r²SCAN predicts that B4 MgS (10-10) (13.9-Å-thick slab) has an electron affinity of 2.72 eV. rev-vdW-DF2 predicts that a two-dimensional crystal of Sb4Se3Te3 [Cm, monoclinic] (2-layer-thick film) (remark: doubtful) has an electron affinity of 4.96 eV. WC gives zinc blende SiGe (110) (H-terminated 9.8 Å slab) an electron affinity of 3.51 eV. r²SCAN gives the (110) facet of metacinnabar (HgS) (8.3-Å-thick slab) an electron affinity of 4.78 eV.